Calculated properties

Task: estimate the r²SCAN+rVV10 result for HfCl4 adsorbed on a full inhibitor layer of aniline (bound by aniline → C6H6N* + ½ H2; 3.7 per nm²) on bare Cu(110) (1.08 nm² cell).
Answer: shortest distance from the molecule's Hf to an inhibitor's C 2.74 Å, height of the precursor's Hf above the undisturbed layer's top heavy atom 1.2 Å and net Bader charge of the adsorbed molecule -0.09 e